Calculated properties

Fe2SSe, 2D form, uniaxial strain of +3% parallel to the shortest primitive vector, no Poisson relaxation by r2SCAN (remark: doubtful: the k-mesh, or the interpolation on it, may be too coarse) → vacuum work function 4.7 eV